Computed values

compound; functional; transition-state Ru–Cl bond length for the bond being broken [Å]; transition-state Cl–Al distance for the bond being formed [Å]; transition-state imaginary-mode wavenumber with immobile slab atoms, sign dropped [1/cm]; Q_ads^TS (Bader, net) [e]; ZPE difference between transition state and initial state [eV]
reaction RuCl2(CO)3* + AlH2* → RuCl(CO)3* + AlH2Cl* on the Al/Ru-terminated RuAl(110) surface; rev-vdW-DF2; 3.08; 3.22; 59; -1.55; -0.02